* 4H-SiC (space group P63mc), C on Si's site next to P on Si's site, on the quasi-cubic site of Si and the quasi-cubic site of Si, net spin 0 μB at charge +1 and 1 μB at charge 0: r2SCAN + one-dimensional multiphonon theory with HSE06 coupling (remark: one charge is never the lowest (negative U); from an extrapolated curve; other routes probably dominate; such values missed their lab check badly, and real capture can be far faster) electron capture cross section by direct multiphonon emission at 300 K for the defect in charge state +1 2.1e-18 cm²